Ag5IrCa6 (space group No. 65) by MACE-MPA-0 (machine-learned potential) → G_H 17.28 GPa, Young's modulus (Voigt–Reuss–Hill average) 44.84 GPa, ν_H 0.297, v_L (polycrystal) 3.304 km s⁻¹, S-wave velocity of the polycrystalline material 1.775 km s⁻¹, elastic Debye temperature θ_D 203.1 K
Al3Au3SeS5 (space group No. 8) by HSE → G_H 31.35 GPa, Young's modulus (Voigt–Reuss–Hill average) 83.44 GPa, enthalpy of mixing ΔH_mix from the R-3m end members AuAlS2 and AuAlSe2 7.934 meV/atom, ν_H 0.331, v_L (polycrystal) 4.436 km s⁻¹, S-wave velocity of the polycrystalline material 2.231 km s⁻¹
Ni2PtCoSi5 (space group No. 156) by r²SCAN → enthalpy of formation -0.36 eV/atom
Na2CdTiO4 (space group I-4), (100) surface, 7.6 Å film by GGA-PBEsol → specific surface energy 0.92 J/m2